Simulation summary

Within PBEsol ΔSCF on r2SCAN+rVV10 geometries, a surface C atom (bonded to 3 H, and to F of the adsorbate; 0.9 Å below the adsorbate-free surface's top heavy atom) beside reacted XeF2 (split into Xe (with no bond to the surface), F (on Si) and CH3F (with CH3 from the slab, with no bond to the surface)) on TMS-functionalized α-cristobalite SiO2(101) with 2.4 O-TMS and 2.4 OH per nm² (coverage 0.61 per nm²) (remark: its lab check passed, but had no case like this; one of several forms of this termination; other products may be lower) is found to have a C 1s binding energy (referenced to the vacuum level of the adsorbate-free surface, calibrated to one measured line) of 291.96 eV.